Calculated properties

Li$_{3}$Ti$_{4}$O$_{8}$ (space group R$\bar{3}$m, No. 166) by r2SCAN => compression modulus 128 GPa
Ti$_{2}$Co$_{2}$SnTe (space group I$\bar{4}$2d, No. 122) by r²SCAN+rVV10 => average volume per atom 17 Å3/atom